Computed values

Compound; Symmetry; System; Method; Result
MgZn4Se4Te; Cm; neutral Li interstitial, 30-atom cell, from the pure elements; PET-OMAD-S (machine-learned potential); E_form -0.4 eV
V₅WRu₄ intermetallic; P4/mmm; (110)-oriented surface, 6.3 Å film; PET-MAD-S 1.6 (machine-learned potential); surface energy per unit area 2.7 J m-2
Ba₂RhPdGa intermetallic; P4/nmm; -; optB88-vdW; density of states within about 0.4 eV of the Fermi energy 0.453 states/eV per atom
lanthanum ruthenium germanide LaRuGe; P4/nmm; (100)-oriented surface, 4.3 Å film; PET-OMat-S (machine-learned potential); surface energy per unit area 1.1 J m-2
potassium copper oxide K₂CuO₂; -; (110)-cut slab, about 11 Å thick (on the ordered crystal's own axes), with Ni for the outermost Cu; DFT (PBEsol); vacuum work function 3.9 eV
NaCrSe2; R3m; (11-20) surface, 7.4 Å film; SevenNet-0 (machine-learned potential); surface energy per unit area 0.5 J m-2
Pd3NiSn6; P21/c; -; r²SCAN+rVV10; density of states within about 0.4 eV of the Fermi energy 0.397 states/eV per atom
BaGeP₂; I4̄2d; -; DFT (PBEsol); frequency of the lowest Γ-point optical mode (negative values denote imaginary frequencies) 68.90 cm-1